First-principles data

| crystal | space group | theory | result |
|---|---|---|---|
| tetragonal Sc5Co4Sn intermetallic | P4/mmm | r2SCAN meta-GGA | ⟨ε_2^inter⟩ (800–2500 nm) 22 |
| orthorhombic cesium rubidium lead fluoride (CsRbPb2F6) | Amm2 | r2SCAN meta-GGA | hole effective mass along a 0.71 mₑ; hole effective mass along the c axis 0.91 mₑ; m_h* along b 0.93 mₑ |